Within DFT (r2SCAN), the Si-terminated fluorite CoSi2(111) / C11b WSi2(110) junction (stack given from the bottom up, 4/3 in-plane cell matching, maximum strain 2.3%, parallel close-packed rows) (remark: an idealized interface) is found to have an interlayer spacing (between the lower CoSi2 and the upper WSi2) of 2.13 Å, a shortest Si-Si distance (between the lower CoSi2 and the upper WSi2) of 2.34 Å, a shortest Si–W distance across the lower CoSi₂/upper WSi₂ interface of 2.49 angstrom, a shortest Co–Si distance across the lower CoSi₂/upper WSi₂ interface of 2.46 angstrom and a shortest Co–W distance across the lower CoSi₂/upper WSi₂ interface of 2.92 angstrom.
Within DD-PBE0 on HSE06 geometries, In at the Al position in corundum (aluminum oxide) (charge +1, spin 1/2, about C1 symmetry, nucleus: Al with 6 O at 1.82 to 2.00 Å, 1.86 Å from the atom with the most spin) (remark: the isotropic part lacks core polarization) is found to have an isotropic hyperfine parameter a for ²⁷Al of -29.9 MHz and a ²⁷Al dipolar hyperfine coupling b (A∥ = a_iso + 2b) of 0.85 MHz.
interstitial O in non-crystalline In-Ga oxide of metal ratio In:Ga = 1:2 (at a site where it rests at charge 0 as a peroxide ion, with O bonded to Ga at 2.01 Å, Ga at 2.10 Å, In at 2.45 Å, and O bonded to Ga at 1.94 Å, In at 2.33 Å) was studied in HISS (remark: a learned potential made the glass; not checked against measurements, and a related check on crystals missed; a single hole may be bound too weakly; one site in one model), where its trap depth Ec − Et (−/0) equals 1.02 eV, its trap depth Ec − Et (2−/−) equals 2.16 eV, its trap level Et − Ev (−/0) equals 2.93 eV and its trap level Et − Ev (2−/−) equals 1.79 eV.
the titanium–rubidium neutral-atom pair in isolation (b = 0 trajectory on the lowest electronic state found, as a function of relative translational energy) was studied in scalar-relativistic Hartree-Fock (remark: not checked against measurements), where its distance of closest approach at 3000 eV equals 0.3871 angstrom.
F replacing C in the Ti₃AlC(001)/m-HfO₂(001)/Ti₃AlC(001) MIM stack (2.1 Å deep in the electrode from interface 1, site with 6 Ti nearest neighbours, areal density 7.5×10¹³ cm⁻²) was studied in DFT (r2SCAN) (remark: one site in one model; includes a wider rearrangement of the stack; far spins add noise; not checked against measurements), where its formation energy at the electrode's Fermi level (against F2 molecules and graphite) equals -1.41 eV.
Within PBE0-D3(BJ)//ωB97X-D3(BJ), the gas-phase dissociative ionization e⁻ + Me-amd → CH3NC(CH3)N⁺ (rearranged) + CH3 + 2 e⁻ (parent molecule: the neutral radical of the N,N'-dimethylacetamidinato ligand) (remark: not checked against measurements) is found to have a thermochemical onset at 0 K of 9.74 eV.
vacant O site in amorphous Ga–Zn oxide (Ga:Zn = 1:1) (Fermi level at the conduction band minimum (CBM), statistics over 32 possible electron trap sites) was studied in hybrid DFT (HSE06) (remark: a learned potential made the glass; not checked against measurements), where its fraction of sites where charge state 0 has the lowest formation energy equals 84 % and its fraction of sites where charge state +2 has the lowest formation energy equals 16 %.
The reaction [C5H9O2]* + HfCp(NMe2)3 → NMe2* + [C5H9O2]Hf(C5H5)(NMe2)2 (HfCp(NMe2)3 = (cyclopentadienyl)tris(dimethylamido)hafnium) at a full inhibitor layer of pivalic acid (bound by tBuCOOH + OH* → C5H9O2* + H2O; 2.8 per nm²) on amorphous SiO2 with 4.1 OH per nm² (1.45 nm² cell, gas at 10 Pa) was studied in transition-state theory on rev-vdW-DF2//r2SCAN+rVV10 (remark: not checked against measurements; a spectator ligand has slipped on or left its metal; one patch of a glass that a learned potential made; the slab has a lower form; with estimated vibrations), where its log10[k(250 °C)/s⁻¹] for the adsorbed precursor state reacting equals -14.9.
Within HSE06 (partly with r2SCAN force constants) + T-matrix and Boltzmann transport, a vacancy on Ga's site in wurtzite GaN [P63mc] (charge -3, no free-carrier scattering, 1e20 defects/cm³, averaged over directions) (remark: the same calculation in r2SCAN missed its lab check on dopants that give free carriers; the defect's scattering is probably a little low; a lower structure may have been missed; this charge state may not be the stable one) is found to have a lattice thermal conductivity at room temperature with a boundary scattering length of 20 nm of 14.2 W m⁻¹ K⁻¹, a lattice thermal conductivity at room temperature with a boundary scattering length of 100 nm of 27.2 W m⁻¹ K⁻¹ and a lattice thermal conductivity at room temperature with a boundary scattering length of 1000 nm of 48.7 W m⁻¹ K⁻¹.
An O atom (bonded to 1 In, 1 Ga and 1 Zn; 2.86 Å from the defect) at interstitial H (charge +1; as a hydroxyl; nearest metals Ga at 2.4 Å, In at 2.7 Å, Zn at 2.9 Å, In at 2.9 Å and Zn at 3.2 Å) in amorphous InGaZnO4 of low density (4.75 g/cm³) was studied in DFT (r2SCAN) (remark: not checked against measurements; a learned potential made the glass; without the cell's charged background, about 0.2 eV higher per unit of positive charge; with the core hole its sign may differ), where its initial-state ΔBE(O 1s) vs. the O mean in the defect-free film equals -0.16 eV and its O 1s binding energy shift without final-state effects, relative to the same atom in the absence of the defect equals 0.07 eV.
Within r2SCAN+rVV10//rev-vdW-DF2, the reaction Ti(N(CH3)2)2(NH2)* → Ti(HN(CH3)2)(N(CH3)2)(NH)* on N/Ti-terminated TiN(100) (remark: this method puts whole depositions too far uphill) is found to have a reaction energy with each species adsorbed separately of 0.87 eV.
Within rev-vdW-DF2, WCp adsorbed on W(110) is found to have a net Bader charge of the adsorbate of 0.06 e, a ΔWF on adsorption, 1.14 nm² per adsorbate of -0.51 eV and a largest harmonic frequency of the adsorbed species of 3162 cm-1.